| formula | symmetry | case | theory | remark | result |
|---|---|---|---|---|---|
| beta-gallium(III) oxide | - | Mg<sub>Ga</sub>–Mg<sub>Ga</sub> pair, charge 0, spin 1, on the Ga site with 4 O at a mean 1.84 Å and the Ga site with 6 O at a mean 2.00 Å, about C1 symmetry, nucleus: Mg with 6 O at 2.01 to 2.13 Å, part of the defect, 2.08 Å from the atom with the most spin | PBEsol on HSE06 geometries | - | C<sub>Q</sub>(²⁵Mg) -3.36 MHz; site spin magnetisation (Voronoi-cell integration) -0.004 electrons |
| Sc<sub>2</sub>O<sub>3</sub> glass | - | one He atom, at one cell's bottleneck, in a ring of 4 Sc and 4 O atoms, centred 1.51 Å from the nearest atom of the undisturbed glass, closest contact He to Sc 2.15 Å | rev-vdW-DF2 on r²SCAN+rVV10 geometries | not checked against measurements; a learned potential made the glass; bonds of the glass change; a lower path may be missing | bottleneck energy of the easiest permeation path through the glass, relative to the permeant in vacuum 1.87 eV; E<sub>a</sub> for diffusion (highest transition state on the easiest route through the glass vs. the most stable site) 1.58 eV |
| aqueous conversion of [CeF3(OH)(H2O)2]⁻ (roughly octahedral, doublet) to [CeF3(OH)(H2O)]⁻ (trigonal bipyramidal, doublet) | - | balanced by liquid water | r²SCAN-D4/SMD//B3LYP-D4 with no outer waters | not checked against measurements; Ce's f orbital was held fixed, which can move it by several kJ/mol | ΔG°(25 °C) -1.1 kJ mol⁻¹ |
| niobium nitride | P-6m2 | Zr<sub>Nb</sub> | optB86b-vdW on r²SCAN geometries | not checked against measurements | solution energy of Zr relative to bulk Zr and bulk Nb -0.35 eV |
| hydroxylated h-La<sub>2</sub>O<sub>3</sub>(0001) with 10.0 OH nm⁻² | - | surface O atom (bonded to H and 2 La, and to Si of the adsorbate; donating an H bond to Cl; 0.3 Å above the adsorbate-free surface's top heavy atom; one of 2 alike) beside reacted SiH2Cl2 (split into SiH2 (on O) and 2 × Cl (on La)), coverage 0.83 per nm² | HSE06 ΔSCF on r²SCAN+rVV10 geometries | its lab check passed, but had no case like this; one of several forms of this termination; the surface is metastable, as it has a lower form; other products may be lower; a little less sure, as it converged slowly | O 1s BE (vs. E<sub>vac</sub> of the adsorbate-free surface, one-point calibration to experiment) 536.53 eV |
| fully passivated Si(100)-2×1 with one NH<sub>2</sub> on each dimer atom along one side of the row and one H on each along the other | - | band of the C-H stretch of CH2 bonded to C and N (the higher in wavenumber of 2 such; 3 modes per cell) at the reacting site after the step N-H* + Hf(NEtMe)4 → N-Hf(NEtMe)3* + HNEtMe, 1.2 nm² cell | GGA-PBEsol | the product may have lower forms | ⟨d⟩ of the stretching bonds 1.109 angstrom |
| near-interface regular Si–O bond, a-Y<sub>2</sub>O<sub>3</sub> on a-SiO<sub>2</sub> | - | 0.7 Å into the amorphous SiO2 from interface 1, total charge 0, reaction: Si-O + H2 → Si-H + H-O | HSE | one path at one site in one model; may include a change elsewhere in the stack; not checked against measurements | activation barrier in the forward direction 1.35 eV; E<sub>a</sub>,rev 1.51 eV; reaction energy (negative = exothermic) -0.16 eV |
| Mo thermal ALD on Mo(111) with MoOCl<sub>4</sub> as the precursor and SiH<sub>4</sub> as the co-reactant | - | doses: 10 Pa for 2 s then 100 Pa for 10 s, with 5 s purges | a mean-field microkinetic model on optB88-vdW//rev-vdW-DF2 (worse than guessing on published processes) | this model missed its lab check; some by-products' volatility is assumed; etching; that may be false, as this functional puts deposition too far uphill | net Mo growth per cycle at 300 °C -0.56 atoms/nm²; net Mo growth per cycle at 400 °C -26 atoms/nm² |